alpha-quartz SiO2 (P3221); rev-vdW-DF2; structural energy difference relative to the P3121 form 0.00 meV atom⁻¹
Se (#221); r2SCAN+D3(BJ) (remark: doubtful: it includes the strain energy of another functional's geometry); structural energy difference relative to the P3121 form 188.3 meV atom⁻¹